DFT results

calcium lead selenide CaPbSe2 in R-3m
functional: DFT-HSE06
assured hole complexity factor calculated with the HSE06 hybrid functional: 0.9
assured valence-band density of states effective mass at the HSE06 level: 0.25 m_0
n-type Fermi surface complexity factor N_v*K* from HSE06: 1.1
effective mass m* of electrons along the axis of smallest mass from the HSE06 hybrid functional: 0.18 m_0
largest principal electron effective mass (HSE06): 0.76 m_0
min[E_CB2(k) − E_CB1(k)] for k near the CBM (HSE06): 1.36 eV